{"compound": "NiSi2", "space_group": "Fm-3m", "system": "randomly placed F atoms on Si sites, 5.8 per 100 lattice sites, or 9% of the Si sites", "method": "GGA-PBEsol", "remark": "many defects may have changed form on relaxing; not fully relaxed", "shortest distance from F to the nearest F [Å]": 2.26, "shortest distance from F to the nearest Ni [Å]": 1.91, "shortest distance from F to the nearest Si [Å]": 1.65, "shortest distance from Ni to the nearest Ni [Å]": 3.35, "shortest distance from Ni to the nearest Si [Å]": 2.12, "shortest distance from Si to the nearest Si [Å]": 2.47}